compound, system, method, remark, result
short-circuited Pt(111)/wurtzite AlN(0001)/Pt(111) capacitor, "8 cation planes thick, fcc Pt strained to fit the film, abrupt single-domain model, with 1 N added for each outermost cation at its top interface, at the bottom electrode", RPBE on r²SCAN+rVV10 geometries, the same calculation in r2SCAN+rVV10 missed its lab check; an electrode reconstructed; includes any change in the interface's bonding, electron barrier change ΔΦn upon polarization switching (away from the electrode minus toward it) -0.08 eV
short-circuited Ru(0001)/Pca2_1-Hf₀.₅Zr₀.₅O₂(111)/Ru(0001) heterostructure, "6 cation planes thick, ordered alloy, hcp Ru strained to fit the film, abrupt single-domain model, polarization counted from cubic fluorite, with W in place of the metal of the electrode's first plane at its top interface, at the top electrode", RPBE on r²SCAN+rVV10 geometries, the same calculation in r2SCAN+rVV10 missed its lab check; includes any change in the interface's bonding, electron barrier change ΔΦn upon polarization switching (away from the electrode minus toward it) 0.27 eV
short-circuited Pd(111)/wurtzite Ga₀.₆₇Sc₀.₃₃N(0001)/Pd(111) capacitor, "tFE = 8 cation layers, ordered alloy (minority-cation zigzag chains), Pd (fcc) strained to the FE, abrupt interfaces, single domain", RPBE on r²SCAN+rVV10 geometries, the same calculation in r2SCAN+rVV10 missed its lab check; includes any change in the interface's bonding, electron barrier change ΔΦn upon polarization switching (away from the electrode minus toward it) 0.16 eV
short-circuited ZrN(111)/ZnO(0001)/ZrN(111) capacitor with a wurtzite film and N-terminated electrodes, "8 cation layers, mismatch taken up by straining the rock-salt ZrN, abrupt interfaces, no domain walls", PBEsol on r²SCAN+rVV10 geometries, "the same calculation in r2SCAN+rVV10 missed its lab check; carriers spilled into the film in r2SCAN+rVV10, so barriers and fields reflect a pinned band edge, not the interface; includes any change in the interface's bonding", electron barrier change ΔΦn upon polarization switching (away from the electrode minus toward it) 1.17 eV
orthorhombic (Pca2_1) Hf₀.₅Zr₀.₅O₂(001) ferroelectric capacitor with Ti-terminated TiN(111) electrodes at zero bias, "8 cation planes thick, ordered alloy, rock-salt TiN strained to fit the film, abrupt single-domain model, polarization counted from cubic fluorite, with 1/2 N added for each outermost cation at its top interface, at the top electrode", PBEsol with a finer k-mesh on r²SCAN+rVV10 geometries, "the same calculation in r2SCAN+rVV10 missed its lab check; a band edge is near the Fermi level in r2SCAN+rVV10, so carriers may spill into the film; electrons in the film probably pin an interface's barrier; includes any change in the interface's bonding", electron barrier change ΔΦn upon polarization switching (away from the electrode minus toward it) 0.80 eV
shorted MFM stack of CoAl(110)/o-ZrO₂(001) (Pca21)/CoAl(110), "8 cation monolayers, single-domain state, abrupt contacts to CsCl-type CoAl strained onto the film, P defined relative to centrosymmetric cubic fluorite", PBEsol on r²SCAN+rVV10 geometries, the same calculation in r2SCAN+rVV10 missed its lab check; the electrode is strained by up to 6.5%; sensitive to spin; includes any change in the interface's bonding, electron barrier change ΔΦn upon polarization switching (away from the electrode minus toward it) -1.05 eV
a shorted capacitor of polar (Pca21) HfO2 (111) between Ru(0001) electrodes, "8 cation planes thick, hcp Ru strained to fit the film, abrupt single-domain model, polarization counted from cubic fluorite", TASK on r²SCAN+rVV10 geometries, the same calculation in r2SCAN+rVV10 missed its lab check; includes any change in the interface's bonding, electron barrier change ΔΦn upon polarization switching (away from the electrode minus toward it) -0.27 eV
short-circuited VN(111)/Ga₀.₆₇Sc₀.₃₃N(0001)/VN(111) capacitor with a wurtzite film and V-terminated electrodes, "single-domain film of 8 cation layers, zigzag-chain ordering of the minority cation, NaCl-type VN coherently strained to the film", LDA on r²SCAN+rVV10 geometries, "the same calculation in r2SCAN+rVV10 missed its lab check; an interface reacted; rough, as the potential in the film isn't linear; includes any change in the interface's bonding", electron barrier change ΔΦn upon polarization switching (away from the electrode minus toward it) -0.03 eV
w-GaN(0001) capacitor with NbO₂-terminated SrNbO₃(001) electrodes under short-circuit boundary conditions, "d = 8 cation planes, cubic perovskite SrNbO₃ strained onto the film lattice, single-domain state", r²SCAN+rVV10, this method missed its lab check; an interface reacted; sensitive to the k-mesh; includes any change in the interface's bonding, electron barrier change ΔΦn upon polarization switching (away from the electrode minus toward it) -0.19 eV; effective screening length λ_eff -0.006 Å
a shorted capacitor of wurtzite ZnO (0001) between C-ended TiC(111) electrodes, "8 cation planes thick, rock-salt TiC strained to fit the film, abrupt single-domain model", PBEsol with a finer k-mesh on r²SCAN+rVV10 geometries, "the same calculation in r2SCAN+rVV10 missed its lab check; the electrode is strained by up to 5.7%; an electrode reconstructed; sensitive to the k-mesh; a band edge is near the Fermi level in r2SCAN+rVV10, so carriers may spill into the film; includes any change in the interface's bonding", electron barrier change ΔΦn upon polarization switching (away from the electrode minus toward it) -1.04 eV
short-circuited NiAl(001)/Ga₀.₆₇Sc₀.₃₃N(0001)/NiAl(001) capacitor with a wurtzite film and Ni-terminated electrodes, "single-domain ordered alloy film of 8 cation planes, less abundant cation in zigzag chains, atomically sharp contacts to CsCl-type NiAl strained to the film", RPBE on r²SCAN+rVV10 geometries, the same calculation in r2SCAN+rVV10 missed its lab check; includes any change in the interface's bonding, electron barrier change ΔΦn upon polarization switching (away from the electrode minus toward it) 0.39 eV
metal-ferroelectric-metal stack of (001)-oriented P4mm PbZr₀.₅Ti₀.₅O₃ and Cr(001) electrodes at zero bias, "16 cation planes thick, ending in (Zr,Ti)O2 below and PbO above, ordered alloy, bcc Cr strained to fit the film, abrupt single-domain model, at the top electrode", RPBE on r²SCAN+rVV10 geometries, "the same calculation in r2SCAN+rVV10 missed its lab check; sensitive to spin; a band edge may be pinned at the Fermi level; carriers spilled into the film in r2SCAN+rVV10, so barriers and fields reflect a pinned band edge, not the interface; electrons in the film probably pin an interface's barrier; includes any change in the interface's bonding", electron barrier change ΔΦn upon polarization switching (away from the electrode minus toward it) -0.09 eV
"MFM capacitor of wurtzite-structure Al₀.₆₇Sc₀.₃₃N (0001) on Pt(111) and under Pd(111), with the electrodes shorted", "8 cation planes thick, ordered alloy with zigzag chains of the rarer cation, fcc Pt and fcc Pd strained to fit the film, abrupt single-domain model, at the top electrode", RPBE on r²SCAN+rVV10 geometries, the same calculation in r2SCAN+rVV10 missed its lab check; includes any change in the interface's bonding, electron barrier change ΔΦn upon polarization switching (away from the electrode minus toward it) 0.23 eV
short-circuited TaN(111)/Al₀.₈₆Sc₀.₁₄N(0001)/TaN(111) capacitor with a wurtzite film and N-terminated electrodes, "idealized single-domain stack with sharp interfaces, film of 8 cation planes with minority cations ordered in zigzag chains, its in-plane lattice imposed on TaN (NaCl prototype)", RPBE on r²SCAN+rVV10 geometries, the same calculation in r2SCAN+rVV10 missed its lab check; an electrode reconstructed; includes any change in the interface's bonding, electron barrier change ΔΦn upon polarization switching (away from the electrode minus toward it) 0.08 eV
short-circuited TiN(111)/Al₀.₆₇Sc₀.₃₃N(0001)/TiN(111) capacitor with a wurtzite film and Ti-terminated electrodes, "8 cation planes thick, ordered alloy with zigzag chains of the rarer cation, rock-salt TiN strained to fit the film, single domain, with 1/3 F added for each outermost cation at its top interface, at the bottom electrode", TASK on r²SCAN+rVV10 geometries, "the same calculation in r2SCAN+rVV10 missed its lab check; the electrode is strained by up to 5.6%; an interface reacted; a band edge is near the Fermi level in r2SCAN+rVV10, so carriers may spill into the film; includes any change in the interface's bonding", electron barrier change ΔΦn upon polarization switching (away from the electrode minus toward it) -1.31 eV
orthorhombic (Pca2_1) HfO₂(001) ferroelectric capacitor with C-terminated TaC(111) electrodes at zero bias, "8 cation planes thick, rock-salt TaC strained to fit the film, single domain, polarization counted from cubic fluorite", RPBE on r²SCAN+rVV10 geometries, the same calculation in r2SCAN+rVV10 missed its lab check; an electrode reconstructed; an interface reacted; includes any change in the interface's bonding, electron barrier change ΔΦn upon polarization switching (away from the electrode minus toward it) -0.87 eV
"MFM capacitor of wurtzite-structure Al₀.₆₇Sc₀.₃₃N (0001) on Mo(110) and under W(110), with the electrodes shorted", "8 cation planes thick, ordered alloy with zigzag chains of the rarer cation, bcc Mo and bcc W strained to fit the film, abrupt single-domain model, at the bottom electrode", r²SCAN+rVV10, this method missed its lab check; includes any change in the interface's bonding, electron barrier change ΔΦn upon polarization switching (away from the electrode minus toward it) -0.32 eV; effective screening length λ_eff -0.013 Å
"FE PbZr₀.₅Ti₀.₅O₃ (tetragonal, P4mm, (001) orientation) between the Rh-terminated faces of two RhAl(001) electrodes shorted together", "16 cation planes thick, ending in (Zr,Ti)O2 below and PbO above, ordered alloy, CsCl-type RhAl strained to fit the film, abrupt single-domain model, at the bottom electrode", LDA on r²SCAN+rVV10 geometries, "the same calculation in r2SCAN+rVV10 missed its lab check; the electrode is strained by up to 5.2%; a band edge is near the Fermi level in r2SCAN+rVV10, so carriers may spill into the film; includes any change in the interface's bonding", electron barrier change ΔΦn upon polarization switching (away from the electrode minus toward it) 1.38 eV
orthorhombic (Pca2_1) HfO₂(001) ferroelectric capacitor with Hf-terminated HfN(111) electrodes at zero bias, "thickness: 8 cation planes, electrodes: HfN (B1) strained to the film, model: abrupt single-domain, P reference: cubic fluorite", PBEsol on r²SCAN+rVV10 geometries, the same calculation in r2SCAN+rVV10 missed its lab check; the electrode is strained by up to 5.8%; includes any change in the interface's bonding, electron barrier change ΔΦn upon polarization switching (away from the electrode minus toward it) -0.71 eV
short-circuited W(110)/wurtzite Al₀.₆₇Sc₀.₃₃N(0001)/W(110) capacitor, "8 cation planes thick, ordered alloy with zigzag chains of the rarer cation, bcc W strained to fit the film, abrupt single-domain model, with 2/3 N added for each outermost cation at its top interface, at the bottom electrode", PBEsol on r²SCAN+rVV10 geometries, the same calculation in r2SCAN+rVV10 missed its lab check; an electrode reconstructed; includes any change in the interface's bonding, electron barrier change ΔΦn upon polarization switching (away from the electrode minus toward it) -0.45 eV
a shorted capacitor of polar (Pca21) Hf0.5Zr0.5O2 (001) between O-ended RuO2(100) electrodes, "8 cation planes thick, ordered alloy, rutile RuO2 strained to fit the film, abrupt single-domain model, polarization counted from cubic fluorite, with 1/2 O added and 1/2 H added for each outermost cation at its top interface, at the bottom electrode", r²SCAN+rVV10, this method missed its lab check; sensitive to spin; includes any change in the interface's bonding, electron barrier change ΔΦn upon polarization switching (away from the electrode minus toward it) 1.53 eV; effective screening length λ_eff 0.157 Å
orthorhombic (Pca2_1) ZrO₂(001) ferroelectric capacitor with Zr-terminated ZrN(111) electrodes at zero bias, "thickness: 8 cation planes, electrodes: ZrN (B1) strained to the film, model: abrupt single-domain, P reference: cubic fluorite", PBEsol on r²SCAN+rVV10 geometries, "the same calculation in r2SCAN+rVV10 missed its lab check; the electrode is strained by up to 6.2%; a band edge is near the Fermi level in r2SCAN+rVV10, so carriers may spill into the film; electrons in the film probably pin an interface's barrier; includes any change in the interface's bonding", electron barrier change ΔΦn upon polarization switching (away from the electrode minus toward it) 0.49 eV
a shorted capacitor of polar (Pca21) ZrO2 (001) between Mo(110) electrodes, "8 cation planes thick, bcc Mo strained to fit the film, abrupt single-domain model, polarization counted from cubic fluorite, with 1/2 O removed for each outermost cation at its top interface, at the top electrode", PBEsol on r²SCAN+rVV10 geometries, the same calculation in r2SCAN+rVV10 missed its lab check; includes any change in the interface's bonding, electron barrier change ΔΦn upon polarization switching (away from the electrode minus toward it) 0.26 eV
a shorted capacitor of tetragonal (P4mm) PbZr0.5Ti0.5O3 (001) between VN(001) electrodes, "17 cation planes thick, ending in PbO, ordered alloy, rock-salt VN strained to fit the film, abrupt single-domain model", RPBE on r²SCAN+rVV10 geometries, "the same calculation in r2SCAN+rVV10 missed its lab check; carriers spilled into the film in r2SCAN+rVV10, so barriers and fields reflect a pinned band edge, not the interface; includes any change in the interface's bonding", electron barrier change ΔΦn upon polarization switching (away from the electrode minus toward it) -0.56 eV
"MFM capacitor at 0 V (ferroelectric: Pca21 ZrO₂ (001), both electrodes: Si-terminated CoSi₂ (001))", "ferroelectric: 8 cation layers, single domain, electrodes: fluorite-type CoSi₂ strained to the ferroelectric, interfaces: abrupt, polarization reference: cubic fluorite", PBEsol with a finer k-mesh on r²SCAN+rVV10 geometries, the same calculation in r2SCAN+rVV10 missed its lab check; includes any change in the interface's bonding, electron barrier change ΔΦn upon polarization switching (away from the electrode minus toward it) -0.08 eV
"metal–ferroelectric–metal stack (P4mm PbZr₀.₅Ti₀.₅O₃ (001) film, TiN (001) electrodes, short-circuited)", "16 cation planes thick, ending in (Zr,Ti)O2 below and PbO above, ordered alloy, rock-salt TiN strained to fit the film, abrupt single-domain model, at the top electrode", TASK on r²SCAN+rVV10 geometries, "the same calculation in r2SCAN+rVV10 missed its lab check; the electrode is strained by up to 5.5%; sensitive to spin; carriers spilled into the film in r2SCAN+rVV10, so barriers and fields reflect a pinned band edge, not the interface; electrons in the film probably pin an interface's barrier; includes any change in the interface's bonding", electron barrier change ΔΦn upon polarization switching (away from the electrode minus toward it) -0.45 eV
a shorted capacitor of wurtzite Al0.67Sc0.33N (0001) between Pt(111) electrodes, "8 cation planes thick, ordered alloy with zigzag chains of the rarer cation, fcc Pt strained to fit the film, abrupt single-domain model, with Sc in place of all the outermost cations at its top interface, at the bottom electrode", PBEsol with a finer k-mesh on r²SCAN+rVV10 geometries, the same calculation in r2SCAN+rVV10 missed its lab check; a band edge may be pinned at the Fermi level; includes any change in the interface's bonding, electron barrier change ΔΦn upon polarization switching (away from the electrode minus toward it) -0.14 eV
short-circuited W(110)/Pca2_1-Hf₀.₅Zr₀.₅O₂(001)/W(110) heterostructure, "tFE = 10 cation layers, cation-ordered, W (bcc) strained to the FE, abrupt interfaces, single domain, P referenced to Fm-3m fluorite", PBEsol on r²SCAN+rVV10 geometries, the same calculation in r2SCAN+rVV10 missed its lab check; includes any change in the interface's bonding, electron barrier change ΔΦn upon polarization switching (away from the electrode minus toward it) -0.45 eV
a shorted capacitor of polar (Pca21) HfO2 (001) between Ti(0001) electrodes, "8 cation planes thick, hcp Ti strained to fit the film, abrupt single-domain model, polarization counted from cubic fluorite", RPBE on r²SCAN+rVV10 geometries, the same calculation in r2SCAN+rVV10 missed its lab check; includes any change in the interface's bonding, electron barrier change ΔΦn upon polarization switching (away from the electrode minus toward it) 0.24 eV
"MFM capacitor at 0 V (ferroelectric: Pca21 HfO₂ (001), both electrodes: Si-terminated WSi₂ (001))", "8 cation planes thick, tetragonal WSi2 strained to fit the film, abrupt single-domain model, polarization counted from cubic fluorite", TASK on r²SCAN+rVV10 geometries, the same calculation in r2SCAN+rVV10 missed its lab check; includes any change in the interface's bonding, electron barrier change ΔΦn upon polarization switching (away from the electrode minus toward it) -1.07 eV
a shorted capacitor of polar (Pca21) Hf0.5Zr0.5O2 (001) between Mo(110) electrodes, "8 cation planes thick, ordered alloy, bcc Mo strained to fit the film, abrupt single-domain model, polarization counted from cubic fluorite, with Ti in place of the metal of the electrode's first plane at its top interface, at the bottom electrode", PBEsol on r²SCAN+rVV10 geometries, "the same calculation in r2SCAN+rVV10 missed its lab check; a band edge is near the Fermi level in r2SCAN+rVV10, so carriers may spill into the film; electrons in the film probably pin an interface's barrier; includes any change in the interface's bonding", electron barrier change ΔΦn upon polarization switching (away from the electrode minus toward it) -0.16 eV
short-circuited IrAl(001)/Zn₀.₆₇Mg₀.₃₃O(0001)/IrAl(001) capacitor with a wurtzite film and Ir-terminated electrodes, "single-domain ordered alloy film of 8 cation planes, less abundant cation in zigzag chains, atomically sharp contacts to CsCl-type IrAl strained to the film", r²SCAN+rVV10, "this method missed its lab check; the electrode is strained by up to 6.2%; a band edge is near the Fermi level in r2SCAN+rVV10, so carriers may spill into the film; includes any change in the interface's bonding", electron barrier change ΔΦn upon polarization switching (away from the electrode minus toward it) -0.76 eV; effective screening length λ_eff -0.039 Å